Computed values

silicon (100) surface, initially bare with p(2×2) buckled dimers, after adsorption of 0.8 × 10¹⁴ HCl molecules/cm², reaction HCl(g) → HCl(surface, split or whole), surface unit cell of 1.18 nm² | HSE06//r²SCAN+rVV10 (remark: r2SCAN+rVV10 missed its lab check on metals) | integral reaction energy at this coverage, averaged from zero coverage: -2.75 eV
rearranged F-containing amorphous HfO$_{2}$ after replacement of 2.5 O/nm² with 2 F each, reaction O(surface) + 2 HF(g) → 2 F(surface) + H2O(g), surface unit cell of 1.20 nm² | r²SCAN+rVV10 (remark: not checked against measurements; a rebuilt layer, which a real surface needn't reach; one patch of a glass that a learned potential made; the slab may be too thin) | integral reaction energy at this coverage, averaged from zero coverage: -1.69 eV | mean ΔE$_{rxn}$ from 1.7 nm⁻² up to this coverage: -1.69 eV